Simulation summary

olivine-type CaMnGeO4 by r²SCAN+U -> density 4.32 g/cm^3, ΔE vs. competing phases 60 meV per atom
Mg2HfTiN4 (space group Cm) by r²SCAN -> magnetic moment 0.0 μ_B/atom
Ti2Ni5Pd (0001) (space group P3m1) by RPBE -> E_ads(C) from RPBE 3.94 eV
Cs4ZnSe3 (space group Pnma) by r²SCAN+rVV10 -> magnetic moment 0.0 μ_B/atom